Simulation summary

Compound	Space group	System	Method	Remark	Highest Γ-point phonon frequency [cm^-1]
Cu2 Lu1 Tl1	Fm$\bar{3}$m	-	DFT-PBEsol	without LO-TO splitting	156
CuAu-ordered InGaSb$_2$	P$\bar{4}$m2	(001) plane strained biaxially by +2%	RPBE	without LO-TO splitting	186